At the r²SCAN ΔSCF on r²SCAN+rVV10 geometries level, a Fe atom (in C4FeO4; bonded to 4 C, and to O of the surface) of the adsorbed product of the step Fe(CO)5 → Fe(CO)4* + CO on hydroxylated α-Al2O3 (0001) facet with bridge-bonded OH at a surface concentration of 15.3/nm² (at a coverage of 0.73/nm²) (remark: not checked against measurements; the product may have lower forms; less sure, as electrons probably drifted into a level that the hole pulls down; less sure for a transition metal in a compound) shows an iron 2p3/2 core-electron binding energy shift (ΔCEBE) from Fe bonded to 5 C in gaseous Fe(CO)5 of -2.64 eV and a final-state relaxation contribution to the Fe 2p3/2 chemical shift from iron bonded to 5 carbon atoms in the free Fe(CO)5 molecule of -0.87 eV.